Calculated properties

When randomly placed Mg atoms on Al sites in CuAl2 in I4/mcm (11.9 per 100 lattice sites, or 18% of the Al sites) is calculated with DFT-PBEsol, the smallest nearest-neighbour separation between magnesium atoms is 2.87 Å, the closest Mg···Cu contact is 2.57 Å, the closest Mg···Al contact is 2.81 Å, the smallest nearest-neighbour separation between copper atoms is 2.37 Å, the closest Cu···Al contact is 2.47 Å and the smallest nearest-neighbour separation between aluminum atoms is 2.67 Å.